First-principles data

uncovered (110) face of tantalum, C atom (in CH3; bonded to 3 H, and to 3 Ta of the surface; one of 2 alike) of reacted InMe3 (split into CH3In (on Ta) and 2 × CH3 (on Ta)), adsorbed at a surface density of 0.81 × 10¹⁴ per cm² / r2SCAN+rVV10 (remark: other products may be lower) / minimum C–H bond length: 1.11 Å / C-H bond length (max): 1.12 Å / shortest C–Ta_surf bond distance: 2.41 Å / length of the longest bond from carbon to surface tantalum: 2.45 Å / Δz above the uppermost heavy atom of the adsorbate-free surface: 1.7 Å
amorphous mixed oxide of indium, gallium and zinc in the atomic proportions 3:2:1, Ga atom (bonded to 4 O; 3.25 Å from the defect) at an O vacancy holding one H (charge -1; as H on metal; the missing O was bonded to 2 In and 1 Ga; nearest metals In at 1.9 Å, In at 2.1 Å, Ga at 2.4 Å, Ga at 3.3 Å and Ga at 3.4 Å) / r2SCAN (remark: such values missed their lab check; a learned potential made the glass; it may ionize in a larger cell; metals trap two of the electrons, and in HSE06 such forms are almost never as stable as charge +1) / ⁷¹Ga quadrupole coupling C_Q (eQV_zz/h): -19.9 MHz / quadrupolar asymmetry parameter ηQ: 0.27
bare Co(0001), ordered monolayer of the alkyne C20H38 (R-C≡CH → RCC* + ½ H2, R = octadecyl), 3.81 molecules per nm², 1 per cell / rev-vdW-DF2 (remark: this kind of calculation missed its lab check; such changes were mostly too negative) / work function shift relative to the uncoated surface: -1.24 eV
bilayer of GaSe-type Ga2SeTe (Se-Ga-Ga-Te from the bottom) in AbbA CaaC stacking, stacking sequence read from the bottom up, capital letters denote anions / HSE06-D3(BJ) on r2SCAN+rVV10 geometries (remark: not checked against measurements; sensitive to the layer spacing, which this method didn't relax) / E − E(AbbA BccB): 8.45 meV per unit cell
zinc-blende gallium monoarsenide (F-43m), Au on the Ga site, charge +1, spin 3/2, about C3v symmetry, nucleus: As with 3 Ga at 2.46 to 2.47 Å and 1 Au at 2.53 Å, 2.53 Å from the atom with the most spin / HSE06 (remark: the ground state is unsure; the isotropic part lacks core polarization; in a test radical the isotropic part was over 25% off the all-electron value) / ⁷⁵As isotropic hfcc: 39.7 MHz / ⁷⁵As anisotropic hyperfine constant b (A∥ = a + 2b): 35.6 MHz
zinc-blende gallium monophosphide (F-43m), Os on the Ga site, net magnetization 0 μB (q = +1), 1 μB (q = 0) / HSE06 / (1+/0) charge transition level above the VBM: 0.98 eV / (1+/0) charge transition level below the CBM: 1.28 eV
bare monoclinic ZrO2(-111), reaction Zr(CH3COO)2* + CH3COOH(g) → Zr(CH3COO)3* + H* (on O) at a top Zr atom (originally bonded to 6 O), 1.33 nm² cell / ωB97M-V//r2SCAN+rVV10 (remark: not checked against measurements; a state may be metastable) / reaction energy of ligand uptake: -2.01 eV
Ga-Zn-O in the amorphous phase (Ga:Zn at. ratio 2:1), O atom (neighbours Ga at 1.79 Å (which has 4 O), Ga at 1.88 Å (4 O), Zn at 1.94 Å (4 O)), non-defective cell, melt-quench realization 8 / HSE06 ΔSCF on r2SCAN geometries (remark: not checked against measurements; a learned potential made the glass) / XPS chemical shift ΔEb of the O 1s level relative to its mean in the defect-free film: -0.05 eV
cubic AuAl2 (gold dialuminide) (Fm-3m), Br_i migration, exposed to HBr and H2 at 1 bar each, extrapolated from infinite dilution, ignoring compound formation / r2SCAN+rVV10 + harmonic transition-state theory on rescaled r2SCAN geometries and vibrations (remark: not checked against measurements; the lowest interstitial has a host atom off its site, which may take a high barrier to reach; in the undisturbed crystal it would dissolve less, bind to vacancies much more strongly and perhaps move faster; the barrier differs much at the rougher settings that chose the path; reaching this path from the most stable site may cost more) / common logarithm of the permeability coefficient in atoms per metre per second at 100 °C: -38.5 / common logarithm of the permeability coefficient in atoms per metre per second at 400 °C: -13.6 / common logarithm of the permeability coefficient in atoms per metre per second at 800 °C: -2.0
cubic diamond (carbon), pair made of a C interstitial and a C interstitial, charge -1, C1 symmetry, local vibrational mode: the highest of 9 found about its light atoms, mainly a stretch of C-C / r2SCAN / harmonic isotopic shift Δν of the doubly labelled ¹³C₂ defect relative to the ¹²C₂ defect: -31.1 1/cm / harmonic frequency shift on substituting ¹³C for ¹²C at a neighbouring site 1.28 Å from the defect C atom: -33.4 1/cm
cubic HfN (hafnium(III) nitride) (Fm-3m), I bound to the N vacancy, I neighbouring 6 Hf and 12 N, vacancy creation included, I from HI precursor giving off H2, N removed to its elemental phase / PBEsol on rescaled r2SCAN geometries (remark: not checked against measurements; the small cell strains the trapped impurity, raising its energy) / heat of solution without zero-point correction: 11.19 eV / solution energy E_sol with r²SCAN ZPE: 11.22 eV
reaction SiH3N(CH3)2* → N(CH3)2* + SiH3* on Si-terminated IrSi(011) (axes b < a < c) precovered with 19.1 Ir per nm², 1.57 nm² of surface per periodic cell / harmonic transition-state theory on RPBE//rev-vdW-DF2 (remark: only an estimate, as no saddle converged; may be too fast, as any rise to the separated fragments isn't counted; a reactant or product has no intact minimum; further bonds break past the saddle) / log10 of the reaction probability per gas-surface collision at 300 °C: -3.5